Computed values

free-standing (100) slab of antipolar orthorhombic (Pbca) ZrO2 with 6 cation layers, indexed in a 10.1 × 5.3 × 5.1 Å basis, double-sided H2O adsorption, 1 per side per 27 Å² cell by one-shot HSE06 on r2SCAN+rVV10 orbitals and geometries (remark: the same calculation in r2SCAN+rVV10 missed its lab check; the bare film is only metastable) -> energy of adsorption on the initially bare film, per H2O (negative when energetically favoured) -1.656 eV